| compound | space group | case | theory | remark | result |
|---|---|---|---|---|---|
| Er3NiGaS7 | P63 | - | r²SCAN | without LO-TO splitting | highest-frequency Γ mode without LO–TO splitting 397 cm⁻¹ |
| Cu2MoS4 | P-42m | electrons | r2SCAN+SOC | The undoped crystal's own electrons and holes change the coefficient by 10 μV/K or more up to 10¹⁸ per cm³ at 900 K, and the second set's often at heavier doping and lower temperature too. Those values hang on the gap, and on giving electrons and holes the same relaxation time. r2SCAN usually makes a gap too narrow. HSE06 gives these bands a gap of 1.82 eV | thermoelectric power at 600 K and a carrier density of 1e+18 cm⁻³ -709 μV K⁻¹; thermoelectric power at 600 K and a carrier density of 1e+19 cm⁻³ -511 μV K⁻¹; thermoelectric power at 600 K and a carrier density of 1e+20 cm⁻³ -316 μV K⁻¹; thermoelectric power at 600 K and a carrier density of 1e+21 cm⁻³ -145 μV K⁻¹ |
| wurtzite InP | - | - | r2SCAN+rVV10 | - | vibrational contribution to the free energy at 50 K 38 meV/atom; vibrational contribution to the free energy at 100 K 34 meV/atom; vibrational contribution to the free energy at 200 K 15 meV/atom; vibrational contribution to the free energy at 298 K -13 meV/atom; vibrational contribution to the free energy at 600 K -140 meV/atom; vibrational contribution to the free energy at 1000 K -368 meV/atom |
| Mn1 P1 Se3 | No. 12 | 600 K | r2SCAN+rVV10 | - | frequency below which phonons contribute 50% of κ$_L$ in 100 nm grains 41 cm⁻¹; frequency below which phonons contribute 90% of κ$_L$ in 100 nm grains 87 cm⁻¹ |
| F11 Hf2 Sr1 | No. 72 | - | r²SCAN | has imaginary modes; without LO-TO splitting | highest-frequency Γ mode without LO–TO splitting 611 cm⁻¹ |
| Cr2 Mg1 O8 Sr1 | No. 164 | hole transport | HSE06+SOC | - | thermoelectric power at 300 K and a carrier density of 1e+18 cm⁻³ 634 μV K⁻¹; thermoelectric power at 300 K and a carrier density of 1e+19 cm⁻³ 436 μV K⁻¹; thermoelectric power at 300 K and a carrier density of 1e+20 cm⁻³ 238 μV K⁻¹; thermoelectric power at 300 K and a carrier density of 1e+21 cm⁻³ 64 μV K⁻¹ |
| AsP3 | Cm | at 600 K | r2SCAN+rVV10 | - | median v$_g$ (heat carriers, lowest-κ direction) 1.2 km s⁻¹; median phonon lifetime (heat-carrying modes, minimum-κ direction) 15 ps |
| BaBi2O5 | Cmcm | - | r2SCAN+SOC | The undoped crystal's own electrons and holes change the coefficient by 10 μV/K or more up to 10²⁰ per cm³ at 300 K, up to 10²¹ at 600 K and up to 10²¹ at 900 K, and the second set's often at heavier doping and lower temperature too. Those values, of which some even have their sign reversed, hang on the overlap, and on giving electrons and holes the same relaxation time. r2SCAN can close a real gap. HSE06 gives these bands no gap | S$_c$ (undoped, 300 K) -8 μV K⁻¹; S$_c$ (undoped, 600 K) -21 μV K⁻¹; S$_c$ (undoped, 900 K) -17 μV K⁻¹ |
| Cd1 Hg1 S2 | No. 33 | 300 K | r2SCAN+rVV10 | - | lattice thermal conductivity along the a axis 0.66 W m⁻¹ K⁻¹; κ$_{ph}$ ∥ b 0.70 W m⁻¹ K⁻¹; c-axis phonon thermal conductivity k$_{ph}$ 0.75 W m⁻¹ K⁻¹ |
| F6 Ge1 Mg1 | No. 148 | - | r²SCAN | - | cell volume per atom 11.9 A^3/atom |
| pyrochlore Y$_2$Zr$_2$O$_7$ | - | hole transport | r2SCAN+SOC | - | maximum S²σ/τ at 300 K 43 ×10¹⁰ W/(m K² s); maximum S²σ/τ at 600 K 59 ×10¹⁰ W/(m K² s); maximum S²σ/τ at 900 K 59 ×10¹⁰ W/(m K² s) |
| Ag2 Al1 Ga1 Se4 | No. 82 | hole transport | r2SCAN+SOC | - | thermoelectric power at 300 K and a carrier density of 1e+18 cm⁻³ 490 μV K⁻¹; thermoelectric power at 300 K and a carrier density of 1e+19 cm⁻³ 301 μV K⁻¹; thermoelectric power at 300 K and a carrier density of 1e+20 cm⁻³ 161 μV K⁻¹; thermoelectric power at 300 K and a carrier density of 1e+21 cm⁻³ 86 μV K⁻¹ |